[r²SCAN+rVV10 with HSE06 band edges] ordered InAs₀.₅P₀.₅ in P4̄m2, interstitial P, at the allowed chemical potentials that minimize its formation energy: midgap formation energy = 2.46 eV
[r²SCAN+rVV10 with HSE06 band edges] La₃SbS₆ in Cmc2₁, Sb-on-S antisite, 8b lattice site, (x, y, z) = (0.16, 0.24, 0.78), growth limit where this defect forms most easily (remark: further charges may be stable): midgap formation energy = 1.83 eV
[r²SCAN with HSE06 band edges] Tb2Ti2O5S2 in I4/mmm, O on S's site, in the growth that favours it most: midgap formation energy = 0.88 eV
[r²SCAN with HSE06 band edges] HgCu₂O₄ in I4₁/a, Hg vacancy, in equilibrium with the host's decomposition products (remark: further charges may be stable): midgap formation energy = 3.56 eV